Simulation summary

When Pb incorporated on the Cu sublattice (PbCu) in stannite Cu2HgSiTe4 in I-42m, No. 121 (1/10 substitution) is calculated with SevenNet-l3i5 (machine-learned potential), the substitution energy E_sub is 0.37 eV.
When P incorporated on the N sublattice (PN) in LaIrSiN in P4/nmm, No. 129 (1/8 substitution) is calculated with HSE06, the substitution energy E_sub is 0.93 eV.
We ran r2SCAN+SOC on Ga incorporated on the Al sublattice (GaAl) (site 4 of 5) in La2AgAl7 in P4mm, No. 99 (1/28 substitution) (remark: doubtful: it includes the strain energy of another functional's geometry) and found that its substitution energy E_sub is -0.16 eV.
We ran LDA on Se incorporated on the Sb sublattice (SeSb) in GaAl2P2Sb in Imm2, No. 44 (1/5 substitution) (remark: doubtful: it includes the strain energy of another functional's geometry) and found that its substitution energy E_sub is -0.54 eV.
We ran HSE06+D3(BJ) on Pb incorporated on the Bi sublattice (PbBi) in GeBiTe3 in P-31m, No. 162 (1/6 substitution) (remark: doubtful: it includes the strain energy of another functional's geometry) and found that its substitution energy E_sub is 0.07 eV.
We ran MACE-MPA-0 (machine-learned potential) on O substituting for N in KTaN2 in I-42d (1 in 16) and found that its substitution energy E_sub is -2.93 eV.
We ran PBEsol on Pb substituting for Si (5-fold site) in CaCu4Si3 in P4/mmm (1 in 12) (remark: doubtful) and found that its substitution energy E_sub is 1.01 eV.
We ran rev-vdW-DF2 on Si incorporated on the In sublattice (SiIn) in chalcopyrite AgInS2 (1/8 substitution) (remark: doubtful: it includes the strain energy of another functional's geometry) and found that its substitution energy E_sub is 0.72 eV.